Calculated properties

[HSE06 (relaxed in HSE06)] one F atom replacing one O atom in a-InGaZnO4 cooled at a rate of 3 K ps⁻¹, oxygen site, original nearest neighbors: Ga 1.84 Å, In 2.06 Å, In 2.12 Å (remark: a learned potential made the glass; not checked against measurements; one site in one model): Fermi level, counted upwards from the conduction band minimum, at which the ion takes two electrons and parts into a neutral O vacancy and a distant ion (charge +1) = 0.62 eV
[HSE] F_O defect in a-In-Ga-O (In/Ga = 3/1), arithmetic mean of 4 sites, each with 3 In and 1 Ga adjacent to the replaced O atom (remark: a learned potential made the glass; not checked against measurements; the sites that gave a value needn't be typical; some of the neutral vacancies are shallow in r2SCAN, and may ionise in a larger cell): Fermi level, counted upwards from the conduction band minimum, at which the ion takes two electrons and parts into a neutral O vacancy and a distant ion (charge +1) = 0.89 eV
[HISS] F_O defect in a-Ga-Zn-O (Ga/Zn = 1/5), O site, originally CN = 4 with r(O–Zn) = 1.90, 1.95, 1.99, 2.06 Å (remark: a learned potential made the glass; not checked against measurements; one site in one model): Fermi level, counted upwards from the conduction band minimum, at which the ion takes two electrons and parts into a neutral O vacancy and a distant ion (charge +1) = -0.15 eV
[HSE06 (relaxed in HSE06)] Cl_O in amorphous In-Ga-Zn-O (In:Ga:Zn = 1:3:6), O site with d(O–Ga) = 1.83 Å, d(O–Zn) = 2.04 Å, d(O–In) = 2.13 Å in the defect-free cell (remark: a learned potential made the glass; not checked against measurements; one site in one model): Fermi level, counted upwards from the conduction band minimum, at which the ion takes two electrons and parts into a neutral O vacancy and a distant ion (charge +1) = 0.56 eV